We ran r2SCAN on TiNi3Ge2 (space group P63/mmc) and found that its DOS near EF (about ±0.4 eV) is 0.682 states/eV per atom.
When Ta15Ru (space group Pm-3m) (at 5 GPa) is calculated with r2SCAN, the DOS near EF (about ±0.4 eV) is 1.099 states/eV per atom.